Computed values

LMBJ predicts that AlInGa2Sb3As [No. 8] (remark: doubtful) has an effective mass of electrons of 0.16 m_0.
revTPSS predicts that Ba4CuAuO4Cl2 [No. 12] has an effective mass of electrons of 0.86 m_0.
BEEF-vdW gives Cu4Hg2SiGeS8 [No. 6] an effective mass of electrons of 0.13 m_0.
HSE12+SOC predicts that BaPbSe2 [No. 194] has an effective mass of electrons of 0.25 m_0.
HSE06 gives CdCN2 [No. 122] an effective mass of electrons of 0.79 m_0.
PBEsol+U gives LiZnSbO4 [No. 82] an effective mass of electrons of 0.40 m_0.
PBEsol gives LiInO2 [R3m] an effective mass of electrons of 0.33 m_0.
PBEsol predicts that ordered CaSe0.25Te0.75 [No. 65] (remark: doubtful) has an effective mass of electrons of 0.34 m_0.
PBEsol+U predicts that CsCuSe [No. 63] has an effective mass of electrons of 0.36 m_0.
r2SCAN predicts that Sc5InN6 [Pmmm] (remark: doubtful) has an effective mass of electrons of 0.31 m_0.
r2SCAN+SOC predicts that Ag2HgSiSTe3 [Cm] has an effective mass of electrons of 0.14 m_0.
vdW-DF3-opt2 predicts that InAl5N4As2 [R3] has an effective mass of electrons of 0.20 m_0.